{"compound": "CuAu-I ordered In0.5Ga0.5As", "space_group": "#115", "system": "Zr_Ga, In and Ga in alternate (001) planes (the real alloy is mostly random), charge +1", "method": "r2SCAN", "remark": "such values missed their lab check; one k-point can split like atoms by about 0.3 eV", "average change in arsenic 3d binding energy from its perfect-crystal value for 4 atoms 2.6 Å from the defect center (initial-state approximation) [eV]": 0.06}
{"compound": "GaAs", "system": "Cu_i, charge +1", "method": "r2SCAN", "remark": "such values missed their lab check; one k-point can split like atoms by about 0.3 eV", "average change in arsenic 3d binding energy from its perfect-crystal value for 4 atoms 2.5 Å from the defect center (initial-state approximation) [eV]": 0.38, "average change in arsenic 3d binding energy from its perfect-crystal value for 5 atoms 4.7 Å from the defect center (initial-state approximation) [eV]": 0.21}
{"compound": "AlAs", "system": "O_As, charge -1", "method": "r2SCAN", "remark": "such values missed their lab check", "initial-state As 3d BE shift vs. pristine bulk (one atom at 3.4 Å from the defect center, lower-valued of 2 distinct environments there) [eV]": -0.51, "As 3d BE(defective) − BE(pristine), initial state only, 2-atom mean for the higher-valued of 2 kinds of site at 3.4 Å from the defect centre [eV]": -0.34, "average change in arsenic 3d binding energy from its perfect-crystal value for 2 atoms 3.7 Å from the defect center (initial-state approximation) [eV]": -0.19, "average change in arsenic 3d binding energy from its perfect-crystal value for 2 atoms 3.9 Å from the defect center (initial-state approximation) [eV]": -0.15, "average change in arsenic 3d binding energy from its perfect-crystal value for 2 atoms 4.2 Å from the defect center (initial-state approximation) [eV]": -0.43, "average change in arsenic 3d binding energy from its perfect-crystal value for 2 atoms 4.9 Å from the defect center (initial-state approximation) [eV]": -0.45}